DFT (PBEsol) run on AuInSn in P4_2/mmc finished: resistivity at 300 K = 12.9 μΩ cm
DFT (PBEsol) run on IrCu in I41/amd, on the lattice of IrRh finished: resistivity at 300 K = 26.0 μΩ cm
DFT (PBEsol) run on IrRu in R-3m finished: resistivity at 300 K = 6.0 μΩ cm
r2SCAN meta-GGA run on LuCo2BGe in I4mm, in the unit cell of LaCo2BGe finished: resistivity at 300 K = 38.9 μΩ cm
DFT (PBEsol) run on TaNb2MoP4 in P3m1 finished: resistivity at 300 K = 26.1 μΩ cm
DFT (PBEsol) run on LaRuCuB2 in I-4m2 finished: resistivity at 300 K = 25.0 μΩ cm
DFT (PBEsol) run on RbIn4 in I4/mmm finished: resistivity at 300 K = 20.8 μΩ cm
DFT (PBEsol) run on AlB in R-3m finished: resistivity at 300 K = 4.1 μΩ cm
DFT (PBEsol) run on BaZn2AgSi in I4mm finished: resistivity at 300 K = 24.4 μΩ cm
DFT (PBEsol) run on IrRhZnSi in F-43m finished: resistivity at 300 K = 14.4 μΩ cm
DFT (PBEsol) run on NbVN2 in P-6 (remark: doubtful) finished: resistivity at 300 K = 32.0 μΩ cm
r2SCAN meta-GGA run on ordered W0.5Mo0.5 in C2/m finished: resistivity at 300 K = 5.6 μΩ cm
r2SCAN meta-GGA run on fluorite-type PtSn2 finished: resistivity at 300 K = 11.9 μΩ cm
r2SCAN meta-GGA run on Hf2NiGa in P4/mmm finished: resistivity at 300 K = 64.4 μΩ cm
DFT (PBEsol) run on Sc2ZnIn in Fm-3m finished: resistivity at 300 K = 31.6 μΩ cm
r2SCAN meta-GGA run on Mo2WB2 in P4/mbm finished: resistivity at 300 K = 22.6 μΩ cm
DFT (PBEsol) run on Zr4BN3 in Pm-3m finished: resistivity at 300 K = 20.8 μΩ cm
DFT (PBEsol) run on Mo4Pt3Ir in Cmm2 finished: resistivity at 300 K = 14.7 μΩ cm
r2SCAN meta-GGA run on ZrNbVW in F-43m finished: resistivity at 300 K = 35.8 μΩ cm
r2SCAN meta-GGA run on rocksalt TiN, ε_biax = +0.5% in the (001) plane finished: resistivity at 300 K = 17.4 μΩ cm [measured: unstrained TiN (Fm-3m): resistivity = 21.7 μΩ cm (bulk)]
r2SCAN meta-GGA run on TaWVC3 in R3 (remark: doubtful) finished: resistivity at 300 K = 63.9 μΩ cm
r2SCAN meta-GGA run on ZrTa2TiSi2 in Cm finished: resistivity at 300 K = 29.6 μΩ cm
DFT (PBEsol) run on MgSc2CSb in P4/mmm finished: resistivity at 300 K = 33.4 μΩ cm
r2SCAN meta-GGA run on Ti3CuAl2 in P2/m finished: resistivity at 300 K = 36.1 μΩ cm